Calculated properties

[r2SCAN+rVV10] a shorted capacitor of tetragonal (P4mm) PbTiO3 (001) between SrO-ended SrRuO3(001) electrodes, 17 cation planes thick, ending in TiO2, cubic perovskite SrRuO3 strained to fit the film, abrupt single-domain model, with Zr in place of all the outermost cations at its top interface, polarized toward the top interface, planes counted from the interface that the polarization points away from (remark: not checked against measurements): density of states at the Fermi level in cation plane 13 = 1.5e-05 per eV per cation, density of states at the Fermi level in cation plane 14 = 1e-05 per eV per cation, density of states at the Fermi level in cation plane 15 = 0.00034 per eV per cation, density of states at the Fermi level in cation plane 16 = 0.00073 per eV per cation, density of states at the Fermi level in cation plane 17 = 0.0081 per eV per cation